DFT results

crystal  space group  case  functional  result
triclinic Ga3AlInBi3Sb2  P1  -  PET-OMat-S (machine-learned potential)  Hill-averaged shear modulus GH 20.83 GPa; VRH Young's modulus 52.57 GPa; maximum zone-centre vibrational frequency of the computational cell 274.2 1/cm; Ga3Al2Bi3Sb2–Ga3In2Bi3Sb2 mixing energy (C2 endmembers as reference) 1.868 meV/atom; VRH Poisson's ratio 0.262; polycrystalline P-wave velocity 3.261 km s⁻¹
ZnSnSb2  I-42d  -0.75% biaxial strain in the (110) plane  PBEsol  min. optical phonon freq. at Γ (imag. as negative) 41.77 1/cm
tetragonal TiRuAuSn  I-4m2  -  PET-OMAD-S (machine-learned potential)  bulk modulus 173 GPa
tetragonal Ti2PdFeZn2In2  P-4m2  -  PBEsol  DOS within ~0.2 eV of EF 0.381 states/eV per atom; spin polarization near the Fermi level -33.94 %; Hill-averaged shear modulus GH 31.63 GPa; VRH Young's modulus 87.64 GPa; single-crystal elastic constant C11 204.5 GPa; single-crystal elastic constant C12 53.93 GPa
monoclinic Li5CuO4  C2/m  -  r2SCAN+D3(BJ)  min. optical phonon freq. at Γ (imag. as negative) 253.2 1/cm; mean clamped-ion dielectric constant 4.107; long-wavelength refractive index n∞ averaged over polarisation directions 2.026
cubic ordered Ba0.5Sr0.5Mg2  F-43m  -  LDA  DOS within ~0.2 eV of EF 0.891 states/eV per atom
CoFe2Cu2  P2/m  -  PET-OMat-S (machine-learned potential)  bulk modulus 161 GPa
tetragonal ordered Ta2.5Nb0.5Rh  P-4m2  -  r2SCAN  DOS within ~0.2 eV of EF 0.464 states/eV per atom